Sn6Ir4Zr (space group I-42m) by LDA (remark: doubtful: it includes the strain energy of another functional's geometry) -> formation energy per atom -0.21 eV atom⁻¹
GeTe2 (germanium ditelluride) (space group I-42d) by HSE06 -> calculated minimum vertical band gap 0.917 eV